DFT results

compound; symmetry; case; method; result
Y2Cu7Al; P-4m2; Li substituting for Cu (site 2 of 5), 1 in 28; MACE-MPA-0 (machine-learned potential); substitution energy 0.1 eV
Ga4NP2Sb; Pmm2; neutral Ga vacancy (next to 2 N), 32-atom cell; r²SCAN; N(E) within ~0.4 eV of EF 0.114 states/eV per atom